Simulation summary

crystal  symmetry  functional  calculated E_g^dir [eV]  calculated band gap with SOC [eV]  density [g/cm^3]  formation energy ΔE_cp relative to the most competing phases [meV atom⁻¹]
Ba2InNbO6  Fm-3m, No. 225  r²SCANh  4.99  4.94  6.76  -65